Calculated properties

compound; symmetry; system; theory; result
Y3GeTe2; P-3m1; -; DFT-LDA; density of states within about 0.2 eV of the Fermi level 0.356 states/eV per atom
RhPdCuAl; F-43m, No. 216; +3% isotropic strain within the (111) plane; vdW-DF-cx; "density of states within about 0.2 eV of the Fermi level 0.277 states/eV per atom; mean Fermi velocity 6.286 10⁵ m/s; energy relative to the unstrained cell 26.06 meV/atom; mean in-plane stress, positive in tension 10.08 GPa"
CaLaIrZn; Amm2; -; HSE06 hybrid DFT; "density of states within about 0.2 eV of the Fermi level 0.517 states/eV per atom; mean Fermi velocity 4.068 10⁵ m/s; shear modulus (Hill average) 24.90 GPa; Young's modulus (Hill average) 65.26 GPa; Poisson's ratio (Hill average) 0.311; longitudinal speed of sound in a polycrystal 3.532 km/s"
BaSrZn2Sn2; P-3m1, No. 164; -; r²SCAN+SOC; density of states within about 0.2 eV of the Fermi level 0.198 states/eV per atom
WCu2Ni; P4/mmm, No. 123; -; DFT (PBEsol); "density of states within about 0.2 eV of the Fermi level 1.384 states/eV per atom; mean Fermi velocity 2.415 10⁵ m/s; elastic constant C11 259.3 GPa; elastic constant C12 270.2 GPa; elastic constant C13 165.4 GPa; elastic constant C33 283.8 GPa"
NbTa2MoB4; Amm2; -; r²SCAN+D3(BJ); density of states within about 0.2 eV of the Fermi level 0.289 states/eV per atom
TiPtS2Se2; P-3m1, No. 164; -; DFT-LDA; density of states within about 0.2 eV of the Fermi level 0.387 states/eV per atom
palladium monotelluride; P4_2/mmc, No. 131; -; DFT (PBEsol); "density of states within about 0.2 eV of the Fermi level 0.161 states/eV per atom; mean Fermi velocity 7.151 10⁵ m/s; Drude plasma energy (mean over directions) 2.780 eV; Drude plasma energy (in the basal plane) 2.603 eV; Drude plasma energy (along c) 3.105 eV; resistivity times mean free path, ρλ (mean over directions) 46.59 10⁻¹⁶ Ω m²"